Calculated properties

[HSE06] monoclinic Cu2S3Ti (space group C2/m), with the lattice vectors of Cu2HfS3: mean nearest-neighbour (NN) spacing = 2.275 Å, average distance from the Ti site to its 9 nearest neighbors = 2.656 Å
[HSE06] cubic AuCuHfZn (space group F-43m): V/N = 16.3 Å3/atom